Simulation summary

- V4Mo3(0001) slab (R-3m), 6.2-Å-thick slab: rMS-RPBEl DOS near EF (about ±0.2 eV) 1.490 states/eV per atom
- CrPt9Cu2 (P4/mmm), neutral Pt vacancy (site 1 of 4), cell size N_atoms = 48: DFT-PBEsol DOS near EF (about ±0.4 eV) 0.989 states/eV per atom, spin polarization P close to the Fermi level 14.08 %, total spin moment ms of the cell 9.638 μ_B, largest on-site spin moment 2.313 μ_B
- Co2Ni8Zn(100) slab (C2/m), 18.2-Å-thick slab: hybrid DFT (HSE06) (remark: doubtful: the run may have ended in a false, metastable or unconverged electronic or spin state) net magnetic moment μ 0.93 μ_B/atom
- Zn2STe (R3m), neutral S vacancy, 28-atom cell: PBE0@PBE calculated maximum gap around the Fermi energy 2.353 eV, calculated electronic gap between occupied and empty levels 2.353 eV; vs experiment: undoped ZnS0.5Te0.5 (alloy): band gap 2.36 eV
- ZrNbCN (P3m1), neutral Zr vacancy, relative to the pure elements, supercell of 36 atoms: DFT (r2SCAN) E_form 4.88 eV
- Ru2BiO6(11-20) slab (P-31m), 7.8-Å-thick slab: DFT (r2SCAN) calculated VBM–CBM gap 0.00 eV
- Cs2CdAsH (P21/m), (100) surface, 14.5 Å film: DFT (r2SCAN) surface energy σ 0.10 J m-2
- Rh2Co3Ni(11-20) slab (P3m1), 6.4-Å-thick slab: vdW-DF-cx DOS near EF (about ±0.2 eV) 1.509 states/eV per atom, spin polarization P close to the Fermi level -34.98 %, largest on-site spin moment 1.892 μ_B
- VCoNi (Imm2): RPA@PBEsol (remark: doubtful: it includes the strain energy of another functional's geometry) mixing enthalpy with respect to Immm VNi2 and Immm VCo2 40.3 meV atom⁻¹
- Ti2FePtSb2(110) slab (I-42d), 6.4-Å-thick slab: DFT (r2SCAN) surface energy σ 1.71 J m-2
- InBiTe2(11-20) slab (R-3m), 6.7-Å-thick slab: DFT (LDA) (remark: doubtful: it includes the strain energy of another functional's geometry) surface energy σ 0.52 J m-2
- AgHg2I5 (P1), neutral native I interstitial, cell size N_atoms = 32: optB88-vdW total spin moment ms of the cell 0.997 μ_B, largest on-site spin moment 0.225 μ_B
- LuInTeSe (Cm): hybrid DFT (HSE06) ρ 6.454 g/cm3, mean nearest-neighbour (NN) spacing 2.921 Å, cell length a 7.236 Å, lattice parameter b 12.54 Å, c lattice constant 9.022 Å, angle β between the conventional lattice vectors a and c 110.5 degrees
- chalcopyrite CdGeP2 (I-42d), Pb substituting for Cd, 1 in 10: hybrid DFT (HSE06) cell length a 5.822 Å, c lattice constant 10.80 Å, avg. dopant–NN distance (4 neighbors) 2.803 Å, volumetric strain based on volume per atom 1.732 %
- Zn5SSe3Te (R3m), As dopant on a S site, 1 of 4 replaced: PET-OMat-S (machine-learned potential) energy of substitution 1.51 eV
- Ta2N (P-31m), (11-20) surface, 5.3 Å film: DFT (r2SCAN) DOS near EF (about ±0.2 eV) 0.873 states/eV per atom
- Sr2ScO3F(100) slab (P4/nmm), 6.0-Å-thick slab: DFT-PBEsol ionization energy 3.96 eV
- HfZr2SiC4(11-20) slab (P3m1), 3.4-Å-thick slab: hybrid DFT (HSE06) ionization energy 4.11 eV
- BaPtZn3 (I4mm), Ag dopant on a Zn site (5-fold site), 1 of 15 replaced: DFT-PBEsol energy of substitution 0.07 eV
- Rb2ScAgF6 (R-3): DFT (LDA) formation energy from the elements -3.10 eV per atom
- W3Pd13 (Amm2), Hf dopant on a W site (next to 11 Pd and 1 W), 1 of 6 replaced: r2SCAN+D3(BJ) DOS near EF (about ±0.4 eV) 0.671 states/eV per atom
- Y5SnS4 (I4/m), Br dopant on a S site, 1 of 12 replaced: PET-OMat-S (machine-learned potential) energy of substitution 1.65 eV
- Ti6InBi (Amm2), neutral In-on-Ti antisite defect (site 4 of 4), cell size N_atoms = 32: mBEEF DOS near EF (about ±0.4 eV) 1.130 states/eV per atom
- NbRhSb(110) slab (F-43m), 8.7-Å-thick slab: hybrid DFT (HSE06) (remark: doubtful: this k-mesh is coarse for a metal) electron affinity (EA) 4.36 eV
- Co8Al3Si5 (P1): N12 DOS near EF (about ±0.4 eV) 0.649 states/eV per atom, spin polarization P close to the Fermi level -22.02 %, largest on-site spin moment 0.358 μ_B
- KLuO2(11-20) slab (P63/mmc), 6.7-Å-thick slab: DFT-PBEsol electron affinity (EA) 1.15 eV
- Ti3Se (Cmcm): DFT (LDA) (remark: doubtful: it includes the strain energy of another functional's geometry) formation energy from the elements -0.71 eV per atom
- BaCuGa3 (I4mm): PET-OMat-S (machine-learned potential) isotropic shear modulus μ (Hill approximation) 27.48 GPa, Young's modulus (Voigt–Reuss–Hill average) 69.69 GPa, elastic stiffness coefficient c11 86.99 GPa, elastic stiffness coefficient c12 24.72 GPa, elastic stiffness coefficient c13 38.08 GPa, elastic stiffness coefficient c33 74.84 GPa
- Y2FeC2(001) slab (C2/m), 11.3-Å-thick slab: DFT (r2SCAN) vacuum work function 2.26 eV
- Pt5SSe8Te (P3m1), neutral Pt vacancy (site 5 of 5), relative to the pure elements, supercell of 45 atoms: PET-MAD-S 1.6 (machine-learned potential) (remark: doubtful: it includes the strain energy of another functional's geometry) E_form 2.67 eV
- Cu3ZnAl2(001) slab (Imma), 6.3-Å-thick slab: DFT (r2SCAN) (remark: doubtful) DOS near EF (about ±0.2 eV) 0.245 states/eV per atom
- ScBiSb2S6 (Cm): EV93 CBM effective mass 0.69 m₀